{"formula": "SnHfZrSr3O9", "sg": "Amm2", "xc": "DFT-PBEsol", "remark": "doubtful: the cell and its end members may not have kept one structure", "mixing enthalpy with respect to Cmmm Sr3ZrSn2O9 and Cmmm Sr3ZrHf2O9 [meV/atom]": -6.086}
{"formula": "TiWO5", "sg": "Pmn21", "case": "(100) surface, 9.5 Å film", "xc": "vdW-DF-C09", "remark": "doubtful: it includes the strain energy of another functional's geometry", "surface energy σ [J m-2]": 1.04}
{"formula": "alpha-AgGaO2", "sg": "R-3m", "case": "(11-20) surface, 7.5 Å film", "xc": "DFT-PBEsol", "ionisation energy [eV]": 5.24}
{"formula": "ZrHf2Se6", "sg": "C2/m", "case": "two-dimensional structure, layer number N = 1", "xc": "PBE+D3(BJ)", "E_vac − E_CBM [eV]": 5.03}
{"formula": "In2NAs", "sg": "R3m", "case": "Cd atom occupying an In lattice site (CdIn) (3-fold site), -2% biaxial strain in the (0001) plane (indexed on the ordered cell), 25% Cd doping", "xc": "r2SCAN+SOC", "mean density of states in a window of roughly ±0.4 eV centred on E_F [states/eV per atom]": 0.252}
{"formula": "hcp Co", "sg": "P63/mmc", "case": "(0001) surface, 6.0 Å film", "expt.": "Co (β (HCP), P63/mmc): mean surface energy = 2.1 J/m²", "xc": "SevenNet-0 (machine-learned potential)", "surface energy σ [J m-2]": 1.93}
{"formula": "Y2CaTe2Se2", "sg": "P2/m", "xc": "DFT-PBEsol", "mass per unit volume [g/cc]": 4.908, "mean nearest-neighbour (NN) spacing [Å]": 2.884, "a [Å]": 7.121, "cell length b [Å]": 4.240, "lattice parameter c [Å]": 7.247, "β (conventional cell) [degrees]": 102.7}
{"formula": "PdPtBr4", "case": "sheet", "xc": "DFT (LDA)", "remark": "doubtful: it includes the strain energy of another functional's geometry", "ΔH_f [eV atom⁻¹]": -0.46}